According to r²SCAN+U, cesium chromium oxide (CsCr₃O₈) (Pnma) has a mean Bader charge (Cs) of 0.93 e, a mean Bader charge (Cr) of 2.14 e and a mean Bader charge (O) of -0.92 e.
At the r²SCAN+rVV10 level, Tl5Br2F3 (C2/m) shows a formation energy of -1.47 eV per atom.
At the DFT (r2SCAN) level, the Sc-Pt-Sn compound Sc₅Pt₄Sn (P4/mmm) shows a wavelength (dip in reflectance) of 400 nm and a reflectance (dip in reflectance) of 29 %.
According to r²SCAN shifted to the HSE06 gap, K4V2O7 (C2/m) has an onset of direct absorption at 1 per μm of 5.12 eV, a calculated onset above band gap of 0.05 eV, an onset of direct absorption at 10 per μm of 5.30 eV, a direct absorption at 589 nm of 0.00 per μm and an efficiency of an ideal solar cell 0.5 μm thick by direct absorption of 0.0 %.
According to DFT (r2SCAN), CaBi2SnO8 (Cmmm) has a bulk over shear modulus of 2.20, a longitudinal sound speed of 5.68 km/s, a transverse sound speed of 3.02 km/s, a mean sound speed of 3.38 km/s, a Debye temperature of 422 K and a minimum lattice thermal conductivity of 1.1 W/(m K).
At the DFT (r2SCAN) level, ordered Y₃CTe₀.₅S₁.₅ (C2/m) shows a states at the Fermi level per eV per atom of its element (Y 4d) of 0.51, a states at the Fermi level per eV per atom of its element (C 2p) of 0.061, a states at the Fermi level per eV per atom of its element (Te 5s) of 0.004, a states at the Fermi level per eV per atom of its element (Te 5p) of 0.085 and a states at the Fermi level per eV per atom of its element (S 3p) of 0.045.
At the r²SCAN+rVV10 level, RbAgHgSe2 (C2/m) shows a mean Bader basin volume (Rb) of 28.8 Å³, a mean Bader basin volume (Ag) of 21.0 Å³, a mean Bader basin volume (Hg) of 26.5 Å³ and a mean Bader basin volume (Se) of 33.4 Å³.
At the r²SCAN+rVV10 level, C₁₀H₁₂O₄ (P2₁/c) shows a mean Bader basin volume (C) of 7.5 Å³, a mean Bader basin volume (H) of 6.2 Å³ and a mean Bader basin volume (O) of 16.5 Å³.
According to hybrid DFT (HSE06), barium platinum phosphide (BaPtP₂) (P2/m) has a calculated band gap of 0.00 eV.
At the hybrid DFT (HSE06) level, Ba2As (Cmc21) shows a calculated least direct gap of 0.58 eV.
According to DFT (r2SCAN), the Y-Ni-Ag compound Y₄Ni₃Ag (Pmm2) has a width of hyperbolic range of 0.00 eV and a mean interband ε2 from 800 to 2500 nm of 35.
According to DFT (r2SCAN), the Cu-Al compound CuAl₅ (P4/mmm) has a bulk modulus of 103 GPa.
According to r²SCAN shifted to the HSE06 gap, La₂AgCuO₂Se₂ (P-4m2) has a refractive index at 589 nm (across c) of 2.78 and a refractive index at 589 nm (along c) of 2.71.
According to r²SCAN+U, Mn2SiO5 (Pnnm) has a log moment slope with log volume of 0.17 and a hydrostatic bulk modulus of 125 GPa.
At the DFT (r2SCAN) level, potassium palladium phosphide (KPd₂P₂) (C2/m) shows a plasma frequency of 3.47 eV, a rms Fermi velocity of 6.09 ×10⁵ m/s, a resistivity times mean free path of 27.1 ×10⁻¹⁶ Ω m², a lowest plasma frequency of 0.51 eV, a highest plasma frequency of 4.75 eV and a resistivity times mean free path along best axis of 14.9 ×10⁻¹⁶ Ω m².
According to DFT (r2SCAN), Zr3IrPt2Al3 (P-62m) has a mean Bader charge (Zr) of 1.71 e, a mean Bader charge (Ir) of -4.19 e, a mean Bader charge (Pt) of -3.06 e and a mean Bader charge (Al) of 1.72 e.